Computed values

- 4H-carborundum, point defect Si_i, 4H polytype, charge -1, spin 1/2, about C1 symmetry, nucleus: Si with 4 C at 1.88 to 1.92 Å, 2.91 Å from the atom with the most spin: r2SCAN on HSE06 geometries (remark: this charge is never the stable one; the isotropic part lacks core polarization) isotropic part of the ²⁹Si hyperfine tensor -2.47 MHz, anisotropic ²⁹Si hyperfine constant b (A∥ = a + 2b) -1.05 MHz
- beta-trisilicon tetranitride (P6_3/m), point defect C_i, charge +3, spin 1/2, about Cs symmetry, nucleus: Si with 4 N at 1.67 to 1.89 Å and 1 C at 2.18 Å, 2.18 Å from the atom with the most spin, mean of 2 alike: DD-PBE0 on HSE06 geometries (remark: the isotropic part lacks core polarization) isotropic part of the ²⁹Si hyperfine tensor -10.9 MHz, anisotropic ²⁹Si hyperfine constant b (A∥ = a + 2b) -0.60 MHz
- diamond cubic elemental silicon, Zn_Si-C_Si associate, charge -1, spin 1/2, about Cs symmetry, nucleus: Si with 4 Si at 2.36 to 2.38 Å, 3.9 Å from the atom with the most spin, mean of 2 alike: r2SCAN on HSE06 geometries (remark: the isotropic part lacks core polarization) isotropic part of the ²⁹Si hyperfine tensor -20.0 MHz, anisotropic ²⁹Si hyperfine constant b (A∥ = a + 2b) -4.49 MHz
- alpha-quartz SiO2 (P3221), Al on Si's site next to As on Si's site, charge -1, spin 1/2, about C1 symmetry, nucleus: Si with 4 O at 1.61 to 1.62 Å, 3.12 Å from the atom with the most spin: HSE06 (remark: this charge is never the stable one; the isotropic part lacks core polarization) isotropic part of the ²⁹Si hyperfine tensor 3.34 MHz, anisotropic ²⁹Si hyperfine constant b (A∥ = a + 2b) -1.63 MHz